1. ordered SiS1.5Se0.5 (space group Cm, monoclinic): HSE06+D3 lattice parameter a 11.75 angstrom, lattice constant b 5.606 angstrom, c-axis lattice parameter 5.618 angstrom, conventional unit-cell parameter β 118.4 °
2. PdCu6 (space group R-3m, rhombohedral), neutral Pd on the Cu site (site 3 of 3), 28-atom cell, Cu-rich: PET-OMAD-S (machine-learned potential) E_f -0.19 eV
3. AgTl3Te2 (space group P2_1/c, monoclinic), neutral Te on the Ag site, 24-atom cell: HSE06 theoretical width of the largest electronic gap close to EF 0.542 eV, theoretical E_LUMO − E_HOMO 0.000 eV
4. Ga2Ti2O7 (space group P2_1/c, monoclinic): WC (remark: doubtful) electron effective mass m* 2.75 mₑ
5. AgAt (space group F-43m, cubic), neutral At vacancy, 32-atom cell: LDA theoretical E_LUMO − E_HOMO 0.000 eV
6. NbSn3S8, 2D slab: vdW-DF-cx E_vac − EF 5.83 eV
7. Mg3Sc3Rh2 (space group P-62m, hexagonal), neutral Sc vacancy, 24-atom cell, from the pure elements: r2SCAN-L (remark: doubtful: it includes the strain energy of another functional's geometry) E_f 2.68 eV
8. HgO (space group P3221): HSE06+D3(BJ) theoretical width of the largest electronic gap close to EF 2.510 eV, theoretical E_LUMO − E_HOMO 2.510 eV; vs measured: HgO (Pnma): band gap = 2.21 eV (300 K)
9. Ta2Ti3C5 (space group Immm, orthorhombic): PBEsol (remark: without LO-TO splitting) top zone-centre optical mode 686 cm-1
10. TaSn2PtSe8 (space group Pm, monoclinic), 2D slab, 1 layer: LDA E_vac − EF 5.49 eV
11. V3Cr3W2 (space group C2, monoclinic): LDA density of states within about 0.4 eV of the Fermi energy 0.732 states/eV per atom
12. MgSiO3 post-perovskite (space group Cmcm, orthorhombic), (110)-oriented surface, 10.3 Å film: r²SCAN CBM depth below vacuum 2.15 eV
13. NbAu2 (space group I4/mmm, tetragonal), (001)-oriented surface, 18.1 Å film: HSE06 density of states within about 0.2 eV of the Fermi energy 0.595 states/eV per atom
14. orthorhombic CaSnO3: HSE06 lattice parameter a 5.674 angstrom, lattice constant b 7.888 angstrom, c-axis lattice parameter 5.510 angstrom; vs measured: a = 3.93 Å (E2_1 (perovskite type), on the paper's own axes)
15. Pd20Te7 (space group R-3, rhombohedral), Mn-for-Pd substitution (site 3 of 4), 1 in 20: vdW-DF-cx density of states within about 0.4 eV of the Fermi energy 0.465 states/eV per atom, spin polarization near EF -4.23 %, total spin moment per cell 4.411 μB, maximum site-projected spin moment 4.025 μB
16. AuCu4MgZn3 (space group Fmm2, orthorhombic): r²SCAN D_calc 9.125 g/cm3, mean nearest-neighbor separation 2.573 angstrom, lattice parameter a 3.791 angstrom, lattice constant b 11.28 angstrom, c-axis lattice parameter 11.43 angstrom, mean nearest-neighbour (NN) distance of zinc for a coordination number of 12 2.685 angstrom